First-principles data

## Sn3SiO8 [Immm, #71]
r²SCAN results
average electron effective mass: 0.25 m_0

## BaMgCO3F2 [P6_3/m, #176]
GGA-PBEsol results
average electron effective mass: 1.32 m_0

## HgZnSe2 [P-4m2]
r²SCAN results
average electron effective mass: 0.04 m_0

## Ba2CaSe3 [P-3m1]
GGA-PBEsol results
average electron effective mass: 0.39 m_0